Computed values

Task: estimate the r2SCAN+rVV10 result for HgTl₄Br₆ (P4/mnc).
Answer: Hg–Br nearest-neighbor distance 2.55 angstrom and Tl–Br nearest-neighbor distance 3.26 angstrom

Task: estimate the r2SCAN result for Ir₃MgSi₇ (R3̄c).
Answer: Ir-5d N(EF) per eV per Ir atom 0.17 and Si-3p N(EF) per eV per Si atom 0.22